Calculated properties

Within r²SCAN+rVV10, LaPd5Au2 (P4/mmm) is found to have an occupied Au d-band center of -3.88 eV. hexagonal LaAuSb (P6₃/mmc) was studied in r2SCAN, where its occupied Au d-band center equals -5.16 eV.